First-principles data

Compound; Symmetry; Case; Functional; Remark; Result
Y₃TiO; No. 221; -; LAK; -; mean atomic volume 23.4 Å3/atom
ZnZrO₃ (zinc zirconate); No. 148; -; DFT-r2SCAN; -; mean atomic volume 11.7 Å3/atom
RuPt₅; No. 65; -; DFT-HSE06; -; bulk modulus B0 287 GPa
SrSbAsO₆; No. 149; -; DFT-r2SCAN; doubtful; hole effective mass (harmonic mean over directions) 4.452 m_e
Ba2SrO3; Cmcm; -; rigid-ion Morse (force field); -; "vt (polycrystal) 2.249 km/s; ΘD (elastic) 276.9 K"
NbSbO₅; No. 85; -; r2SCAN+rVV10; -; mean atomic volume 13.1 Å3/atom
Cu₂HgGeS₂Te₂; No. 5; (010) biaxial strain, ε = -1%; DFT-r2SCAN; -; "distance from tellurium to the furthest atom in its first coordination sphere 2.796 Å; εzz (z normal to the (010) plane) 1.233 %"
Pb₄SnSe₂Te₃; No. 160; (0001) biaxial strain, ε = -3%; MACE-MPA-0 (machine-learned potential); -; "E_strain 10.21 meV/atom; half-trace of the in-plane stress tensor (compression negative) -1.668 GPa"
Sc₃Au₂Zn; No. 123; -; DFT-PBEsol; -; "DOS near EF (about ±0.2 eV) 0.780 states/eV per atom; Voigt–Reuss–Hill shear modulus 41.25 GPa; E_VRH 109.2 GPa; C11 137.3 GPa; C12 87.17 GPa; C13 89.39 GPa"
VZrSnSe₆; No. 146; -; BEEF-vdW; -; mean atomic volume 26.9 Å3/atom
Cd₄Zn₃S₇; No. 160; -; DFT-PBEsol; -; heat of formation -0.69 eV per atom
NbTiSi; No. 189; -; DFT-PBEsol; doubtful; "basal-plane resistivity due to electron-phonon scattering at 300 K 94.21 micro-ohm cm; phonon-limited electrical resistivity ρc at 300 K 119.2 micro-ohm cm; electron-phonon coupling parameter 0.370; electron mean free path at 300 K 2.829 nm"